Task: estimate the r²SCAN result for amorphous InGaZnO4 (quenching rate = 3 K/ps) with one O atom replaced by N (remark: a learned potential made the glass; not checked against measurements, and a related check on crystals missed).
Answer: width (standard deviation) of the distribution over sites of V_O filling energies (from half a molecule of N2, charge going from 0 to -1, EF = E_CBM) 0.52 eV and width (standard deviation) of the distribution over sites of V_O filling energies (from half a molecule of N2, charge going from +2 to -1, EF = E_CBM) 1.07 eV

Q: What does r²SCAN give for fluorine incorporated in place of oxygen in an amorphous In-Ga-O network (In-to-Ga ratio of 3 to 1) (remark: a learned potential made the glass; not checked against measurements)?
A: The width (standard deviation) of the distribution over sites of V_O filling energies (from half a molecule of F2, charge going from +2 to +1, EF = E_CBM) is 0.43 eV.

Q: What does r²SCAN give for chlorine incorporated in place of oxygen in an amorphous In-Zn-O network (In-to-Zn ratio of 1 to 2) (remark: a learned potential made the glass; not checked against measurements; the sites that gave a value needn't be typical)?
A: The width (standard deviation) of the distribution over sites of V_O filling energies (from half a molecule of Cl2, charge going from 0 to +1, EF = E_CBM) is 0.50 eV and the width (standard deviation) of the distribution over sites of V_O filling energies (from half a molecule of Cl2, charge going from +2 to +1, EF = E_CBM) is 0.66 eV.

Task: estimate the HSE06 (relaxed in HSE06) result for one F atom replacing one O atom in amorphous In-Ga-Zn oxide (In:Ga:Zn atomic ratio 4:2:3) (remark: a learned potential made the glass; not checked against measurements; the sites that gave a value needn't be typical).
Answer: width (standard deviation) of the distribution over sites of V_O filling energies (from half a molecule of F2, charge going from +2 to +1, EF = E_CBM) 0.32 eV

Q: What does HSE give for fluorine incorporated in place of oxygen in an amorphous In-Zn-O network (In-to-Zn ratio of 5 to 1) (remark: a learned potential made the glass; not checked against measurements; the sites that gave a value needn't be typical)?
A: The width (standard deviation) of the distribution over sites of V_O filling energies (from half a molecule of F2, charge going from +2 to +1, EF = E_CBM) is 0.50 eV and the width (standard deviation) of the distribution over sites of V_O filling energies (from half a molecule of F2, charge going from 0 to +1, EF = E_CBM) is 0.72 eV.